Simulation summary

According to r2SCAN+rVV10, RbGeCl2F (#8) has a lowest optical phonon frequency at Γ of 44 1/cm, a highest zone-centre phonon wavenumber with the longitudinal-optical (LO) correction of 554 1/cm and an average frequency ω_avg of the polar lattice vibrations of 83 1/cm.
According to PBEsol, Y2ScMg2Ga (#123) has a lowest optical phonon frequency at Γ of 92 1/cm, a highest Γ-point phonon frequency without LO–TO splitting of 250 1/cm and a ν(Sc) for oscillation in unison with its own images of 158 1/cm.
At the r2SCAN level, OsSbAs (#31) shows a lowest optical phonon frequency at Γ of 105 1/cm and a highest Γ-point phonon frequency without LO–TO splitting of 284 1/cm.
At the r2SCAN+rVV10 level, LiSc(SO4)2 (P-4) shows a lowest optical phonon frequency at Γ of -18 1/cm and a highest zone-centre phonon wavenumber with the longitudinal-optical (LO) correction of 1326 1/cm.
At the r2SCAN+rVV10 level, BaCd2P2 (#164) shows a lowest optical phonon frequency at Γ of 70 1/cm and a highest zone-centre phonon wavenumber with the longitudinal-optical (LO) correction of 284 1/cm.
According to r2SCAN+rVV10, Rb2TeS4 (#12) has a lowest optical phonon frequency at Γ of 43 1/cm and a highest zone-centre phonon wavenumber with the longitudinal-optical (LO) correction of 480 1/cm.
According to r2SCAN+rVV10, Tl3HgBr5 (P4/mmm) has a lowest optical phonon frequency at Γ of 8 1/cm, a highest zone-centre phonon wavenumber with the longitudinal-optical (LO) correction of 205 1/cm and an average frequency ω_avg of the polar lattice vibrations of 21 1/cm.
According to r2SCAN+rVV10, LiI3·2H2O (#1) has a lowest optical phonon frequency at Γ of 40 1/cm and a highest zone-centre phonon wavenumber with the longitudinal-optical (LO) correction of 3710 1/cm.
At the r2SCAN+rVV10 level, La3LuSe6 (Pnnm) shows a lowest optical phonon frequency at Γ of 34 1/cm and a highest zone-centre phonon wavenumber with the longitudinal-optical (LO) correction of 238 1/cm.
According to r2SCAN+rVV10, Ba3WO5Cl2 (#44) has a lowest optical phonon frequency at Γ of 57 1/cm, a highest zone-centre phonon wavenumber with the longitudinal-optical (LO) correction of 793 1/cm and an average frequency ω_avg of the polar lattice vibrations of 138 1/cm.
At the r2SCAN+rVV10 level, PdGe2Se4 (#10) shows a lowest optical phonon frequency at Γ of 45 1/cm and a highest zone-centre phonon wavenumber with the longitudinal-optical (LO) correction of 315 1/cm.
At the r2SCAN+rVV10 level, Bi2TeSeS (#160) shows a lowest optical phonon frequency at Γ of 38 1/cm, a highest zone-centre phonon wavenumber with the longitudinal-optical (LO) correction of 232 1/cm and an average frequency ω_avg of the polar lattice vibrations of 75 1/cm.
According to r2SCAN, ThRhH6 (#166) has a lowest optical phonon frequency at Γ of 90 1/cm and a highest Γ-point phonon frequency without LO–TO splitting of 1820 1/cm.
At the r2SCAN+rVV10 level, Na3LuF6 (#8) shows a lowest optical phonon frequency at Γ of 61 1/cm and a highest zone-centre phonon wavenumber with the longitudinal-optical (LO) correction of 456 1/cm.
According to r2SCAN+rVV10, Bi2S3 (bismuth sulfide) (#62) has a lowest optical phonon frequency at Γ of 13 1/cm, a highest zone-centre phonon wavenumber with the longitudinal-optical (LO) correction of 313 1/cm and an average frequency ω_avg of the polar lattice vibrations of 70 1/cm.
According to r2SCAN+rVV10, NaLiRa2F6 (#123) has a lowest optical phonon frequency at Γ of 52 1/cm, a highest zone-centre phonon wavenumber with the longitudinal-optical (LO) correction of 562 1/cm and an average frequency ω_avg of the polar lattice vibrations of 113 1/cm.
At the r2SCAN+rVV10 level, NaLiS (P63/mmc) shows a lowest optical phonon frequency at Γ of 87 1/cm, a highest zone-centre phonon wavenumber with the longitudinal-optical (LO) correction of 517 1/cm and an average frequency ω_avg of the polar lattice vibrations of 95 1/cm.
According to r2SCAN+rVV10, BaAl2Te4 (#125) has a lowest optical phonon frequency at Γ of 30 1/cm and a highest zone-centre phonon wavenumber with the longitudinal-optical (LO) correction of 367 1/cm.
According to r2SCAN+rVV10, Rb2Na3Nb5O15 (#161) has a lowest optical phonon frequency at Γ of 36 1/cm and a highest zone-centre phonon wavenumber with the longitudinal-optical (LO) correction of 915 1/cm.
According to r2SCAN+rVV10, LiMoS2 (P-1) has a lowest optical phonon frequency at Γ of 162 1/cm and a highest zone-centre phonon wavenumber with the longitudinal-optical (LO) correction of 452 1/cm.
At the r2SCAN+rVV10 level, BaGeP2S6 (#4) shows a lowest optical phonon frequency at Γ of 49 1/cm, a highest zone-centre phonon wavenumber with the longitudinal-optical (LO) correction of 661 1/cm and a minimum principal static dielectric constant ε_s,min of 8.32.
According to r2SCAN+rVV10, Na4SnS4 (sodium tetrathiostannate) (#114) has a lowest optical phonon frequency at Γ of 58 1/cm, a highest zone-centre phonon wavenumber with the longitudinal-optical (LO) correction of 371 1/cm and a 1/ε_∞ − 1/ε_0 of 0.1277.
At the r2SCAN+D4 level, ScSeI (#59) shows a lowest optical phonon frequency at Γ of 52 1/cm and a highest zone-centre phonon wavenumber with the longitudinal-optical (LO) correction of 308 1/cm.
According to r2SCAN+rVV10, HgZn2S3 (Cc) has a lowest optical phonon frequency at Γ of 34 1/cm and a highest zone-centre phonon wavenumber with the longitudinal-optical (LO) correction of 343 1/cm.
According to r2SCAN+rVV10, K4Po3 (#186) has a lowest optical phonon frequency at Γ of -3 1/cm and a highest zone-centre phonon wavenumber with the longitudinal-optical (LO) correction of 128 1/cm.
According to r2SCAN+rVV10, Ga2Te5 (digallium pentatelluride) (#87) has a lowest optical phonon frequency at Γ of 67 1/cm and a highest zone-centre phonon wavenumber with the longitudinal-optical (LO) correction of 235 1/cm.
At the r2SCAN+rVV10 level, Na2SnF6 (sodium hexafluorostannate) (#87) shows a lowest optical phonon frequency at Γ of 44 1/cm and a highest zone-centre phonon wavenumber with the longitudinal-optical (LO) correction of 600 1/cm.
At the r2SCAN+D4 level, NdOBr (neodymium oxybromide) (#129) shows a lowest optical phonon frequency at Γ of 88 1/cm, a highest zone-centre phonon wavenumber with the longitudinal-optical (LO) correction of 553 1/cm and a minimum principal static dielectric constant ε_s,min of 9.17.
According to r2SCAN+rVV10, CsAuS2 (#127) has a lowest optical phonon frequency at Γ of 23 1/cm and a highest zone-centre phonon wavenumber with the longitudinal-optical (LO) correction of 357 1/cm.